r²SCAN+SOC run on InZn₃Au₄ (P4/mmm, tetragonal), neutral Zn-on-Au antisite (Zn(Au)), supercell size: 32 atoms finished: density of states within about 0.4 eV of the Fermi level = 0.230 states/eV per atom
HSE06 run on Al₄RhIr, slab model of the (010) surface, around 7 Å in thickness, indices relative to the ordered structure's axes, outermost Al exchanged for Pt finished: calculated band gap = 0.00 eV
PET-OMAD-S (machine-learned potential) run on KNaGe2As2 (P3m1) finished: volume = 25.0 Å³ per atom
PBEsol run on In₂AuAgTe₈ (P1̄, triclinic) finished: formation energy = -0.10 eV per atom
AM05 run on CaIn2O4 (Cmcm), N substituting for O (next to 2 Ca and 3 In), 1 in 16 finished: calculated gap between filled and empty levels = 0.181 eV
optB86b-vdW run on MnMgGe (100) surface (P4/nmm, tetragonal), slab thickness = 9.6 Å finished: density of states within about 0.2 eV of the Fermi level = 0.695 states/eV per atom, spin polarisation near the Fermi level = -12.38 %, largest spin moment on one atom = 2.718 μB
r²SCAN run on ZrHfAsP (P3̄m1, trigonal), neutral Hf-site vacancy (V(Hf)), supercell size: 32 atoms finished: density of states within about 0.4 eV of the Fermi level = 0.346 states/eV per atom
PET-OMAD-S (machine-learned potential) run on Pd₂Te₂SeS (P3m1, trigonal) (remark: doubtful: it includes the strain energy of another functional's geometry) finished: formation energy = -0.30 eV per atom
r²SCAN run on Lu₂KCsP₂O (I4mm, tetragonal) finished: volume = 26.3 Å³ per atom
r²SCAN run on CrIr2Rh (Ama2), Pd substituting for Rh, 1 in 8 finished: density of states within about 0.4 eV of the Fermi level = 0.919 states/eV per atom, spin polarisation near the Fermi level = 31.92 %, net spin moment of the cell = 10.47 μB, largest spin moment on one atom = 2.480 μB
r²SCAN run on HgCd₂O₃ (R3̄m, rhombohedral) finished: formation energy = -0.98 eV per atom
MACE-MPA-0+D3(BJ) (machine-learned potential) run on brownmillerite-type Al₂Ca₂O₅, Ta atom occupying a Ca lattice site (Ta(Ca)), 1 of 8 replaced finished: substitution energy = 6.64 eV
HSE12s run on Pd₂PtCo₃ (C2/m, monoclinic) finished: calculated band gap = 0.00 eV
r²SCAN run on TbRbS₂ (R3̄m, rhombohedral), neutral Tb-site vacancy (V(Tb)), 28 atoms per supercell, pure elements as reference (remark: doubtful: it includes the strain energy of another functional's geometry) finished: formation energy = 10.05 eV
r²SCAN run on Sn₄Pb₄Se₃Te₅ (Cm, monoclinic) finished: formation energy = -0.43 eV per atom
r²SCAN+rVV10 run on VFeGa (I4mm), (110) surface, 18.1 Å film finished: density of states within about 0.2 eV of the Fermi level = 0.696 states/eV per atom